DFT results

Formula	System	Method	Remark	Result
melt-quenched amorphous InGaZnO4 (quench rate 3 K/ps)	In atom (bonded to 5 O at 2.01 to 2.35 Å), defect-free, melt-quenched sample 7	DFT (r2SCAN)	such values missed their lab check, which had only other elements; a learned potential made the glass	quadrupole coupling C_Q of ¹¹⁵In -321 MHz; field-gradient asymmetry η 0.52
amorphous In-Zn oxide (In:Zn = 1:2)	In atom (bonded to 6 O; 2.56 Å from the defect) at interstitial H (charge -1; as a hydroxyl; nearest metals In at 2.6 Å, Zn at 2.7 Å, In at 2.8 Å, Zn at 2.8 Å and Zn at 2.9 Å)	DFT (r2SCAN)	such values missed their lab check, which had only other elements; a learned potential made the glass; metals trap two of the electrons, and in HSE06 such forms are almost never as stable as charge +1; includes a lasting rearrangement of the glass	quadrupole coupling C_Q of ¹¹⁵In -141 MHz; field-gradient asymmetry η 0.10
amorphous In2O3	In atom (bonded to 6 O; 3.76 Å from the defect) at interstitial H (charge -1; as H on metal; nearest metals In at 1.8 Å, In at 1.9 Å, In at 2.8 Å, In at 2.9 Å and In at 3.5 Å)	DFT (r2SCAN)	such values missed their lab check, which had only other elements; a learned potential made the glass; usually not the lowest form at this charge	quadrupole coupling C_Q of ¹¹⁵In 198 MHz; field-gradient asymmetry η 0.36
a-In-Ga-O (cation ratio In:Ga = 1:5)	In atom (bonded to 5 O; 3.94 Å from the defect) at an O vacancy holding two H (charge +2; as one H on metal and a hydroxyl; the missing O was bonded to 1 In and 3 Ga; nearest metals Ga at 1.9 Å, Ga at 2.2 Å, Ga at 2.3 Å, In at 2.5 Å and Ga at 3.6 Å)	DFT (r2SCAN)	such values missed their lab check, which had only other elements; a learned potential made the glass	quadrupole coupling C_Q of ¹¹⁵In 324 MHz; field-gradient asymmetry η 0.36
amorphous InGaZnO_x (In/Ga/Zn molar ratio 10/1/1)	In atom (bonded to 5 O at 2.08 to 2.21 Å), defect-free, melt-quenched sample 4	LAK on r2SCAN geometries	such values missed their lab check, which had only other elements; a learned potential made the glass; the sign means little, as η is near 1	quadrupole coupling C_Q of ¹¹⁵In -222 MHz
a-In-Ga-O (cation ratio In:Ga = 1:1)	In atom (bonded to 6 O at 2.10 to 2.32 Å), defect-free, melt-quenched sample 1	DFT (r2SCAN)	such values missed their lab check, which had only other elements; a learned potential made the glass	quadrupole coupling C_Q of ¹¹⁵In 249 MHz; field-gradient asymmetry η 0.62
a-In-Ga-O (cation ratio In:Ga = 3:1)	In atom (bonded to 6 O; 3.85 Å from the defect) at interstitial H (charge -1; as a hydroxyl; nearest metals In at 2.6 Å, In at 2.6 Å, In at 3.2 Å, Ga at 3.2 Å and In at 3.3 Å)	DFT (r2SCAN)	such values missed their lab check, which had only other elements; a learned potential made the glass; it may ionize in a larger cell; metals trap two of the electrons, and in HSE06 such forms are almost never as stable as charge +1	quadrupole coupling C_Q of ¹¹⁵In -116 MHz; field-gradient asymmetry η 0.51
amorphous InGaZnO_x (In/Ga/Zn molar ratio 2/3/1)	In atom (bonded to 6 O; 2.52 Å from the defect) at an O vacancy (charge +2; the missing O was bonded to 2 In, 1 Ga and 1 Zn; nearest metals Ga at 1.7 Å, Zn at 2.1 Å, In at 2.4 Å, In at 2.5 Å and In at 3.5 Å)	DFT (r2SCAN)	such values missed their lab check, which had only other elements; a learned potential made the glass; includes a lasting rearrangement of the glass	quadrupole coupling C_Q of ¹¹⁵In 116 MHz; field-gradient asymmetry η 0.68